DFT results

WC run on 4H-silver (P63/mmc) finished: DOS near E_F (about ±0.4 eV) = 0.271 states/eV per atom
PBEsol run on HfNbSi2C4 (P3m1), 2 + 2 superlattice finished: DOS near E_F (about ±0.4 eV) = 0.265 states/eV per atom
r²SCAN run on TaWMo4 (Cmme), 2 + 2 superlattice finished: DOS near E_F (about ±0.4 eV) = 0.511 states/eV per atom
LDA run on YNiC2 (Amm2) finished: DOS near E_F (about ±0.4 eV) = 0.314 states/eV per atom
PBE run on MgScAu6 (P-6m2), 1 + 1 superlattice finished: DOS near E_F (about ±0.4 eV) = 0.413 states/eV per atom
MS2 run on TiRuPtCu (Pmmm) (remark: doubtful) finished: DOS near E_F (about ±0.4 eV) = 0.664 states/eV per atom
revPBE run on TaTiCo4Al2 (P4/mmm), 1 + 1 superlattice finished: DOS near E_F (about ±0.4 eV) = 0.727 states/eV per atom, spin polarization near the Fermi level = 7.94 %
WC run on Pd4SnPbGe2 (Pm), 1 + 1 superlattice finished: DOS near E_F (about ±0.4 eV) = 0.302 states/eV per atom
r²SCAN+rVV10 run on BaAl4 (I4/mmm) finished: DOS near E_F (about ±0.4 eV) = 0.251 states/eV per atom
PBE run on Hf2CN (P4/mmm), 1 + 1 superlattice finished: DOS near E_F (about ±0.4 eV) = 0.225 states/eV per atom
PBE run on NiCuAl (I4mm) finished: DOS near E_F (about ±0.4 eV) = 0.458 states/eV per atom
r²SCAN run on SrGe2 (P6/mmm) finished: DOS near E_F (about ±0.4 eV) = 0.409 states/eV per atom